HSE06 predicts that the Ge<sub>Y</sub>–Zr<sub>Y</sub> complex in cubic yttrium oxide (Ia-3) (charge state +1, total spin 1/2, Y sites with CN = 6 (avg. Y–O 2.28 Å) and CN = 6 (avg. 2.28 Å), point group ≈ C1) (remark: this charge is never the stable one) has a total germanium spin population of 0.48 electrons, a total oxygen spin population of 0.49 electrons, a total yttrium spin population of 0.03 electrons and a total zirconium spin population of 0.01 electrons. r2SCAN on HSE06 geometries gives N on O's site next to N on O's site in alpha-quartz GeO2 (P3121) (charge +1, spin 1/2, about C1 symmetry) a total germanium spin population of 0.01 electrons, a total nitrogen spin population of 0.93 electrons and a total oxygen spin population of 0.06 electrons.